First-principles data

LAK on r2SCAN geometries predicts that a Zn atom (bonded to 4 O; 3.49 Å from the defect) at an O vacancy with one H 2.3 Å away (charge +1; as H on metal; the missing O was bonded to 1 In, 1 Ga and 1 Zn; the metals nearest to the vacant site are In at 2.1 Å, Zn at 2.4 Å, Ga at 3.3 Å, In at 3.5 Å and Zn at 3.7 Å) in reduced-density amorphous InGaZnO<sub>4</sub> (ρ = 5.24 g cm⁻³) (remark: such values missed their lab check; a learned potential made the glass; includes a lasting rearrangement of the glass) has a QCC C_Q for Zn-67 of 24.2 MHz.

ωB97M-V//r2SCAN+rVV10 predicts that O<sub>2</sub> on GaAs(100)-(2×2) capped by As-S mixed dimers (coverage 0.78 per nm², reacted: split into 2 × O (on As and Ga), 1 O-O bond opened) (remark: not checked against measurements; other products may be lower) has a reaction energy for chemisorption from the gas, with reaction at the surface (negative = exothermic) of -3.76 eV.

RPBE//r2SCAN+rVV10 gives the etch step *Hf + *OH + HF(g) + HF(g) → *Hf-F + HF(g) + H2O(g) (HF turning OH into H2O, with a second HF as the proton's relay) on amorphous HfO2 with 6.7 OH per nm² (1.19 nm² cell) (remark: not checked against measurements; one patch of a glass that a learned potential made) a ΔE<sub>co</sub>-ads of the two molecules prior to reaction (negative means binding) of -0.85 eV, an energy of reaction between the separated reactants and the separated products of -0.02 eV, a most favorable ΔE<sub>r</sub> among the sites examined, with reactants and products both at infinite separation of -0.79 eV and an energy change from the separated reactants to the products as adsorbed, desorption not included of -0.85 eV.

rev-vdW-DF2 gives an ordered monolayer of the amine C4H11N (R-NH2 → RNH2*, R = butyl) on bare WC(0001), ending in W (5.47 molecules per nm², 2 per cell) (remark: this kind of calculation missed its lab check) a film thickness from the topmost atom of the uncoated substrate to the topmost atom of the monolayer, ignoring hydrogen of 7.3 Å.

DFT-HSE06 predicts that Ga-site Hf in GaP (charge 0, spin 1/2, about D2 symmetry, nucleus: P with 3 Ga at 2.35 to 2.36 Å and 1 Hf at 2.49 Å, 2.49 Å from the atom with the most spin, mean of 4 alike) has an integrated spin magnetization in the atom's Voronoi volume of 0.033 electrons, a local s-channel spin population (PAW-sphere projection) of -0.003 electrons, a site-projected net spin of p character (PAW sphere) of -0.013 electrons and a d-orbital spin population in the atom's PAW sphere of 0.010 electrons.

DFT-r2SCAN predicts that Si-site Nb in 4H-SiC (4H polytype, quasi-cubic (k) Si site, neutral, 1 unpaired electron) (remark: rough, as its electronic state depends on the k-points) has a d<sub>NN</sub>(Nb–C) of 2.03 Å, a niobium–carbon separation for the 2nd to 3rd closest neighbouring carbon atoms of 2.06 Å and a 4th shortest Nb–C interatomic distance of 2.12 Å.

transition-state theory on r2SCAN+rVV10 gives the reaction PH2* → PH* + H* (decomposition of an adsorbed fragment; the group's H moves to a surface Ge atom that is two bonds from its site, and its P atom bonds to a surface Ge atom that is two bonds from its site) at the two atoms of one dimer (Ge-PH2 and Ge-H) on otherwise bare Ge(001)-(2×1) strained +1.5% in plane (2.64 nm² cell) (remark: this method missed its lab check on barriers; a state with two lone dangling bonds may have a lower, spin-polarized form; a structure isn't fully relaxed; its electronic state is in doubt; the path was followed in a higher electronic state) a decadic logarithm of the kinetic constant for passing over the barrier, k in s⁻¹, at 300 °C of 0.7, a decadic logarithm of the kinetic constant for passing over the barrier, k in s⁻¹, at 400 °C of 2.5 and a decadic logarithm of the kinetic constant for passing over the barrier, k in s⁻¹, at 500 °C of 3.8.

RPBE at r2SCAN's lattice gives Ga on Zr's site next to N on O's site in monoclinic ZrO2 (P21/c) (charge +4, at a 3-fold site of O, C1 symmetry, local vibrational mode: the highest of 3, mainly a stretch of O-N) (remark: its lab check passed, but had no case like this; the structure may be metastable in r2SCAN) a ν<sub>harm</sub> of 1405 cm^-1.

DFT-HSE06 gives an O vacancy holding one H in amorphous In-Y oxide (In:Y = 5:1) (Fermi level at the conduction band minimum, against ½O2 and ½H2) (remark: a learned potential made the glass; not checked against measurements; some of its traps are shallow in r2SCAN, and may ionise in a larger cell) a site-to-site variation (standard deviation) of ΔH<sub>f</sub> for the defect with charge -1 of 0.37 eV.

PBE0-D3(BJ)//ωB97X-V predicts that gaseous RuHCl4I (remark: the singlet is spin-contaminated, so the true gap may be twice this; spin-contaminated; a species has a lower, rearranged form) has a S–T gap (E<sub>singlet</sub> − E<sub>triplet</sub>) of 55.4 kJ mol⁻¹.

HISS gives C replacing O, plus added F, near the interface of an amorphous SiO<sub>2</sub> layer on amorphous InGaZnO<sub>4</sub> (1.7 Å into the amorphous InGaZnO4 from interface 1) (remark: one site in one model; includes a wider rearrangement of the stack; an unsure charge correction; the passivant doesn't stay bonded at the defect; not checked against measurements) a detachment energy of fluorine as a free atom, with the charge state staying at +4 of 2.09 eV.

HSE06 on r2SCAN geometries predicts that an O atom (bonded to 2 Ga and 1 Zn at 1.78 to 1.89 Å) in amorphous In-Ga-Zn-O (In:Ga:Zn = 1:2:1) (defect-free, quenched sample 7) (remark: such values missed their lab check; a learned potential made the glass) has a ¹⁷O QCC (C_Q) of 4.95 MHz.

PBEsol + Landauer transport predicts that the Si-decorated (001) Σ5 twist GB in BCC W (substituting for W, 1.99 solute atoms per nm²) (remark: the same calculation in r2SCAN missed its lab check on pure metals' clean boundaries; may not be converged) has a Δγ<sub>GB</sub> (specific resistance change from the clean GB) of -0.36 fΩ m², an area-specific resistance of 1.53 fΩ m², an electron reflection coefficient R (mean) of 59.7 % and a Landauer conductance per unit cross-sectional area of 0.3890 ×10¹⁵ S/m².

LAK on r2SCAN geometries predicts that an O atom (bonded to 2 In and 2 Ga; 3.02 Å from the defect) at interstitial H (charge -1; as H on metal; nearest metals In at 1.9 Å, In at 2.0 Å, Ga at 3.2 Å, Ga at 3.2 Å and In at 3.5 Å) in amorphous ternary oxide containing indium and gallium in a mole ratio of 1 to 2 (remark: such values missed their lab check; a learned potential made the glass; usually not the lowest form at this charge; includes a lasting rearrangement of the glass) has a ¹⁷O QCC (C_Q) of 2.19 MHz.

binary-encounter-Bethe (BEB) theory on G0W0 levels//ωB97X-D3(BJ) predicts that gaseous Zr(OMe)2 (name: dimethoxozirconium) (remark: not checked against measurements; a ground state's spin is unsure; spin-contaminated) has a total electron-impact ionization cross section at 50 eV of 15.4 Å², a total electron-impact ionization cross section at 70 eV of 16.0 Å², a total electron-impact ionization cross section at 100 eV of 15.5 Å², a total electron-impact ionization cross section at 200 eV of 12.3 Å², a total electron-impact ionization cross section at 500 eV of 7.26 Å² and a total electron-impact ionization cross section at 1000 eV of 4.41 Å².

ωB97X-D3(BJ) gives gaseous CuBr a net dipole moment of 5.46 D.

harmonic transition-state theory on optB88-vdW//rev-vdW-DF2 gives the reaction Cu(hfac)(vtms)* → Cu(vtms)* + hfac* on Al-terminated θ-CuAl2(001) precovered with 1.6 hfac per nm² (1.83 nm² cell, hfac: hexafluoroacetylacetonate, vtms: vinyltrimethylsilane, SiC5H12) (remark: the same calculation in rev-vdW-DF2 missed its lab check on clean surfaces' barriers; the layer rearranges into a higher form than its reference, and a lower one may exist; may be too fast, as any rise to the separated fragments isn't counted) a decadic logarithm of the reactive sticking coefficient at 300 °C in the absence of blocking by the layer of 0.0.

PBEsol ΔSCF on r2SCAN+rVV10 geometries gives a C atom (in C8H18N2Ni; bonded to 3 H and C; C-C 1.50 Å) of the adsorbed product of the step Si-H* + Ni(iPr-amd)2 → Si-Ni(iPr-amd)* + HiPr-amd (iPr-amd = N,N'-diisopropylacetamidinato) on Si(100)-(2×1):H with H–Si–Si–H dimers (coverage 0.85 per nm²) (remark: its lab check passed, but had no case like this; the product may have lower forms) a C 1s core ionization energy (relative to the vacuum level of the surface with no adsorbate, calibrated using one experimental peak) of 290.44 eV.

HSE06 on r2SCAN geometries gives rutile GeO<sub>2</sub> (P42/mnm) with a 3.12% F fraction on the O sublattice (2.2×10²¹ cm⁻³) (periodic array of neutral dopants, at the undoped r2SCAN lattice, no spin-orbit coupling) (remark: not checked against measurements) a number of free electrons donated by each dopant atom of 1 and a computed intrinsic band gap of the host material of 3.719 eV.

RPBE predicts that Zn_5 on clean β-Mo<sub>2</sub>N(001) (lowest form found, unreacted with the surface) (remark: the same calculation in r2SCAN+rVV10 missed its lab check) has a binding energy per atom relative to isolated adatoms (positive = bound) of 0.14 eV, a binding energy of one atom to the rest of the adsorbed cluster, relative to an isolated adatom (positive if bound) of 0.35 eV, an energy per atom relative to the bulk metal of -0.23 eV, an energy released per atom on forming the adsorbed cluster from free gas-phase atoms (positive if exothermic) of 0.97 eV and an energy required to break up into separate 3- and 2-atom clusters on the surface of 1.08 eV.

DFT-r2SCAN predicts that a free-standing [111] NW (diameter 0.45 nm) of Nb<sub>3</sub>Al (Pm-3n) (8 atoms per repeat, as Al2Nb6) (remark: partly reconstructed from the ideal cut; magnetic here, unlike the bulk, perhaps spuriously; functionals differ widely on its moments; another spin state competes; another spin state is nearly tied, and may conduct very differently) has an electronic DOS per atom at the Fermi energy (smearing applied, Fermi energy in the bandgap) of 0.0340 states/(eV atom).

DFT-r2SCAN predicts that Ta substituting for Si at the (114)[1-10] symmetric tilt grain boundary in C11b WSi2 (substituting for Si 0.2 Å from the boundary plane, one solute atom per 0.82 nm²) (remark: not checked against measurements) has an impurity segregation energy with respect to a substitutional lattice site in bulk WSi<sub>2</sub> (negative if bound) of -2.12 eV.

r2SCAN+rVV10 predicts that one Ar atom in ZrSiO<sub>4</sub> in non-crystalline form (at one cell's lowest site, centred 2.42 Å from the nearest atom of the undisturbed glass, closest contact Ar to O 2.65 Å) (remark: not checked against measurements; a learned potential made the glass) has an energy of solution from the gas phase (negative if energetically favourable) of 0.46 eV and a zero-point energy (ZPE) contribution to the energy of solution of 0.03 eV.

DFT-r2SCAN predicts that interstitial H in amorphous In-Ge oxide (In:Ge = 5:1) (remark: a learned potential made the glass; not checked against measurements; the RPA puts such levels lower in energy) has an RMS deviation of the transition level E(+1/-1) from its site average (only the hydride considered at q = -1) of 0.16 eV.